Simulation summary

Q: What does r²SCAN give for an O atom (bonded to 3 In; 3.35 Å from the defect) at interstitial H (charge -1; as H on metal; nearest metals Zn at 1.6 Å, In at 2.0 Å, Zn at 3.2 Å, Zn at 3.3 Å and In at 3.7 Å) in InGaZnO4 (amorphous, low density, 5.53 g/cm³) (remark: such values missed their lab check; a learned potential made the glass; usually not the lowest form at this charge)?
A: The quadrupole coupling C_Q of ¹⁷O is 3.42 MHz and the field-gradient asymmetry η is 0.33.